Simulation summary

According to BLYP, the (110) surface of K3CrH6 (Fm-3m) (11.9 Å film) (remark: doubtful: it includes the strain energy of another functional's geometry) has a surface energy γ of 0.33 J/m^2.
According to hybrid DFT (HSE06), a neutral Sc vacancy (site 2 of 2) in YSc4In3N8 (P2/m) (32-atom cell) has a theoretical max. energy gap near E_F of 1.547 eV, a theoretical HOMO-LUMO energy gap ΔE_HL of 0.000 eV and a max. atomic spin moment m_s of 0.398 μ_B.
According to r2SCAN+D3(BJ), AgS2TaO7 (No. 63) has a directionally averaged hole effective mass (harmonic mean) of 3.739 m_e.
According to r2SCAN+SOC, La8Bi3Te4Se (No. 166) has a mean density of states in a window of roughly ±0.4 eV centred on E_F of 0.553 states/eV per atom.